monoclinic InAl7N8 (Cm), Mo(Al) center, chemically ordered alloy, 4b site, 4 N neighbors, mean bond length 1.90 Å
functional: DD-RSH-CAM
distance from the Mo atom to its nearest neighbour, N (charge 0): 2.03 Å
displacement of the Mo atom from the lattice site (charge 0): 0.08 Å
distance from the Mo atom to its nearest neighbour, N (charge -1): 2.10 Å
displacement of the Mo atom from the lattice site (charge -1): 0.09 Å

wurtzite aluminum nitride (P63mc), Mo(Al) center
functional: DD-RSH-CAM
distance from the Mo atom to its nearest neighbour, N (charge +3): 1.84 Å
displacement of the Mo atom from the lattice site (charge +3): 0.03 Å
distance from the Mo atom to its nearest neighbour, N (charge +2): 1.88 Å
displacement of the Mo atom from the lattice site (charge +2): 0.09 Å
distance from the Mo atom to its nearest neighbour, N (charge +1): 1.96 Å
displacement of the Mo atom from the lattice site (charge +1): 0.14 Å

monoclinic ScAl7N8 (Cm), Mo(Al) center, ordered compound, not a random alloy, Wyckoff site 2a, 4 × N at d_avg = 1.91 Å
functional: DD-RSH-CAM
distance from the Mo atom to its nearest neighbour, N (charge +3): 1.83 Å
displacement of the Mo atom from the lattice site (charge +3): 0.03 Å
distance from the Mo atom to its nearest neighbour, N (charge +2): 1.89 Å
displacement of the Mo atom from the lattice site (charge +2): 0.12 Å
distance from the Mo atom to its nearest neighbour, N (charge +1): 1.94 Å
displacement of the Mo atom from the lattice site (charge +1): 0.26 Å

h-boron nitride (P63/mmc), Mo(B) center
functional: DD-RSH-CAM
distance from the Mo atom to its nearest neighbour, N (charge +2): 1.81 Å
displacement of the Mo atom from the lattice site (charge +2): 1.02 Å
distance from the Mo atom to its nearest neighbour, N (charge +1): 1.88 Å
displacement of the Mo atom from the lattice site (charge +1): 1.11 Å
distance from the Mo atom to its nearest neighbour, N (charge 0): 1.96 Å
displacement of the Mo atom from the lattice site (charge 0): 1.18 Å